Calculated properties

When MnCrS4 (C2/m) is calculated with r2SCAN+rVV10, the log moment slope with log volume is 0.53 and the hydrostatic bulk modulus is 43.2 GPa.
When CoTa2Se6 (P-1) is calculated with r2SCAN+rVV10, the log moment slope with log volume is -0.01 and the hydrostatic bulk modulus is 30.5 GPa.
When Zr6CoZn (I4/mmm) is calculated with r²SCAN, the log moment slope with log volume is 0.89 and the hydrostatic bulk modulus is 103 GPa.
When Nb3Cr2Ru (P4/mmm) is calculated with r²SCAN, the log moment slope with log volume is 6.17 and the hydrostatic bulk modulus is 212 GPa.
When Zr2MoB6 (P6/mmm) is calculated with r²SCAN, the log moment slope with log volume is 1.85 and the hydrostatic bulk modulus is 258 GPa.
We ran r²SCAN on Y2V2Ge2C (I4/mmm) and found that its log moment slope with log volume is 1.52 and its hydrostatic bulk modulus is 108 GPa.
We ran r²SCAN on LaY12Co6 (Im-3) and found that its log moment slope with log volume is 2.84 and its hydrostatic bulk modulus is 40.8 GPa.
When FeIr (Pm-3m) is calculated with r²SCAN, the log moment slope with log volume is 0.46 and the hydrostatic bulk modulus is 256 GPa.
When Fe15Ge (Cmmm) is calculated with r²SCAN, the log moment slope with log volume is 0.60 and the hydrostatic bulk modulus is 172 GPa.
We ran r²SCAN on CoNi2CuN (P4/mmm) and found that its log moment slope with log volume is 0.90 and its hydrostatic bulk modulus is 213 GPa.
We ran r2SCAN+rVV10 on Ba6IrO (P-31m) and found that its log moment slope with log volume is 0.81 and its hydrostatic bulk modulus is 12.0 GPa.
We ran r²SCAN on NbCoNi2 (Amm2) and found that its log moment slope with log volume is 8.24 and its hydrostatic bulk modulus is 208 GPa.